Calculated properties

a-SiO2 (4.1 OH/nm²), reaction O-[C3H9Si]* + HfCp(NMe2)3 → O-Hf(C5H5)(NMe2)2* + [C3H9Si]NMe2 (HfCp(NMe2)3 = (cyclopentadienyl)tris(dimethylamido)hafnium) at a full inhibitor layer of (dimethylamino)trimethylsilane (bound by SiMe3(NMe2) + H* → SiC3H9* + C2H7N; 2.8 per nm²), 1.45 nm² of surface per supercell by optB88-vdW//r²SCAN+rVV10 (remark: not checked against measurements; an unconfirmed saddle; one patch of a glass that a learned potential made; the slab has a lower form) => transition-state energy referenced to the reactants at infinite separation 1.79 eV, transition-state energy relative to the adsorbed state 2.72 eV